First-principles data

Crystal; Space group; Functional; Shear sound speed (polycrystalline) [km/s]; Elastic-constant Debye temperature TD [K]
ZnHgCd₂Se₄; #46; PET-OMat-S (machine-learned potential); 1.699; 185.8